Computed values

SnW2O8 in P2/c
functional: r2SCAN's bands fitted to HSE06's (with spin-orbit coupling)
Eg of the adopted band structure in HSE06 with spin-orbit interaction: 4.34 eV

ordered CuAlTe1.5S0.5 in C2, monoclinic
functional: r2SCAN's bands fitted to HSE06's (with spin-orbit coupling)
Eg of the adopted band structure in HSE06 with spin-orbit interaction: 1.94 eV

ZnBe3Se4 in P-43m, cubic
functional: r2SCAN's bands fitted to HSE06's (with spin-orbit coupling)
Eg of the adopted band structure in HSE06 with spin-orbit interaction: 3.39 eV

CdBeSe2 in Pna21
functional: r2SCAN's bands fitted to HSE06's (with spin-orbit coupling)
Eg of the adopted band structure in HSE06 with spin-orbit interaction: 2.73 eV

Cu2MgSiSe4 in Pmn21
functional: r2SCAN's bands fitted to HSE06's (with spin-orbit coupling)
Eg of the adopted band structure in HSE06 with spin-orbit interaction: 2.08 eV

Ga2SiS in I-42d, tetragonal
functional: r2SCAN's bands fitted to HSE06's (with spin-orbit coupling)
Eg of the adopted band structure in HSE06 with spin-orbit interaction: 2.05 eV

Sr5P8 in C2/m, monoclinic
functional: r2SCAN's bands fitted to HSE06's (with spin-orbit coupling)
Eg of the adopted band structure in HSE06 with spin-orbit interaction: 1.86 eV

RbMoSbO6 in Ima2
functional: r2SCAN's bands fitted to HSE06's (with spin-orbit coupling)
Eg of the adopted band structure in HSE06 with spin-orbit interaction: 3.89 eV

chalcopyrite CuGaSe2 in I-42d
functional: r2SCAN's bands fitted to HSE06's (with spin-orbit coupling)
Eg of the adopted band structure in HSE06 with spin-orbit interaction: 1.30 eV

zinc-blende ZnS
functional: r2SCAN's bands fitted to HSE06's (with spin-orbit coupling)
Eg of the adopted band structure in HSE06 with spin-orbit interaction: 3.41 eV

monoclinic ZnWO4
functional: r2SCAN's bands fitted to HSE06's (with spin-orbit coupling)
Eg of the adopted band structure in HSE06 with spin-orbit interaction: 4.40 eV

La2MgNiO6 in R-3
functional: r2SCAN's bands fitted to HSE06's (with spin-orbit coupling)
Eg of the adopted band structure in HSE06 with spin-orbit interaction: 2.66 eV

LaMg2ZnP3 in P63/mmc, hexagonal
functional: r2SCAN's bands fitted to HSE06's (with spin-orbit coupling)
Eg of the adopted band structure in HSE06 with spin-orbit interaction: 1.08 eV

LuBiTe3 in R3m, rhombohedral
functional: r2SCAN's bands fitted to HSE06's (with spin-orbit coupling)
Eg of the adopted band structure in HSE06 with spin-orbit interaction: 0.10 eV

Mg2CdTe3 in Cc
functional: r2SCAN's bands fitted to HSE06's (with spin-orbit coupling)
Eg of the adopted band structure in HSE06 with spin-orbit interaction: 2.42 eV

NaBiGeTe3 in P3m1, trigonal
functional: r2SCAN's bands fitted to HSE06's (with spin-orbit coupling)
Eg of the adopted band structure in HSE06 with spin-orbit interaction: 0.37 eV

CdTe
functional: r2SCAN's bands fitted to HSE06's (with spin-orbit coupling)
Eg of the adopted band structure in HSE06 with spin-orbit interaction: 1.40 eV

LaCdAsO in P4/nmm, tetragonal
functional: r2SCAN's bands fitted to HSE06's (with spin-orbit coupling)
Eg of the adopted band structure in HSE06 with spin-orbit interaction: 1.75 eV

chalcopyrite ZnSiSb2
functional: r2SCAN's bands fitted to HSE06's (with spin-orbit coupling)
Eg of the adopted band structure in HSE06 with spin-orbit interaction: 1.02 eV

CaZn2P2 in P-3m1, trigonal
functional: r2SCAN's bands fitted to HSE06's (with spin-orbit coupling)
Eg of the adopted band structure in HSE06 with spin-orbit interaction: 1.53 eV

CdZn4Te5 in P3m1
functional: r2SCAN's bands fitted to HSE06's (with spin-orbit coupling)
Eg of the adopted band structure in HSE06 with spin-orbit interaction: 1.56 eV

Y3ScO6 in R-3, rhombohedral
functional: r2SCAN's bands fitted to HSE06's (with spin-orbit coupling)
Eg of the adopted band structure in HSE06 with spin-orbit interaction: 6.24 eV

Cu2SiS3 in Cmc21, orthorhombic
functional: r2SCAN's bands fitted to HSE06's (with spin-orbit coupling)
Eg of the adopted band structure in HSE06 with spin-orbit interaction: 2.47 eV

InSe3 in P1, triclinic
functional: r2SCAN's bands fitted to HSE06's (with spin-orbit coupling)
Eg of the adopted band structure in HSE06 with spin-orbit interaction: 1.37 eV

Li2CaGeO4 in I-42m, tetragonal
functional: r2SCAN's bands fitted to HSE06's (with spin-orbit coupling)
Eg of the adopted band structure in HSE06 with spin-orbit interaction: 6.17 eV

Ag2In2SeS3 in C2
functional: r2SCAN's bands fitted to HSE06's (with spin-orbit coupling)
Eg of the adopted band structure in HSE06 with spin-orbit interaction: 1.36 eV

K2WO4 in C2/m
functional: r2SCAN's bands fitted to HSE06's (with spin-orbit coupling)
Eg of the adopted band structure in HSE06 with spin-orbit interaction: 6.20 eV

MoSeS in P-3m1
functional: r2SCAN's bands fitted to HSE06's (with spin-orbit coupling)
Eg of the adopted band structure in HSE06 with spin-orbit interaction: 1.29 eV

TlLaF4 in P4/mmm, tetragonal
functional: r2SCAN's bands fitted to HSE06's (with spin-orbit coupling)
Eg of the adopted band structure in HSE06 with spin-orbit interaction: 4.94 eV

MgZn4Se5 in P3m1
functional: r2SCAN's bands fitted to HSE06's (with spin-orbit coupling)
Eg of the adopted band structure in HSE06 with spin-orbit interaction: 2.32 eV

CaIn2P2 in P63/mmc, hexagonal
functional: r2SCAN's bands fitted to HSE06's (with spin-orbit coupling)
Eg of the adopted band structure in HSE06 with spin-orbit interaction: 1.16 eV

MgCdO2 in R-3m
functional: r2SCAN's bands fitted to HSE06's (with spin-orbit coupling)
Eg of the adopted band structure in HSE06 with spin-orbit interaction: 2.93 eV